Computed values

| Formula | System | Functional | Remark | Relative energy of the final state (zero = neutral passivated site alone + H2O gas) [eV] |
|---|---|---|---|---|
| unsaturated bond on a Si atom bonded to three O atoms, close to the interface of SiO2 on Si0.5Ge0.5(001) strained to match Si | 3.6 Å into the amorphous SiO2 from interface 2, total charge 0, reaction: Si-H + H2O → Si-OH + H2 | r²SCAN+rVV10 | one path at one site in one model; an end point may not be fully relaxed; the products have a lower arrangement; not checked against measurements | -0.97 |
| a Ga dangling bond (backed by three N) near the interface of Al2O3 on Al0.25Ga0.75N(0001) | 0.9 Å into the Al0.25Ga0.75N from interface 1, the Ga face, (0001), of Al0.25Ga0.75N against Al2O3, total charge 0, reaction: among the atoms of Ga-F + H2O, a step that breaks Ga-F, O-Al, Al-F and O-H and forms O-H, Al-O and Al-F | r²SCAN+rVV10 | one path at one site in one model; not checked against measurements | -0.04 |
| Ga dangling bond back-bonded to three As atoms near the Al2O3/In0.5Ga0.5As(110) interface | 1.2 Å into the In0.5Ga0.5As from interface 1, the upper (110) face of In0.5Ga0.5As against Al2O3, total charge 0, reaction: Ga-H + H2O → Ga-OH + H2 | DFT-HSE06 | one path at one site in one model; the products have a lower arrangement; not checked against measurements | -0.30 |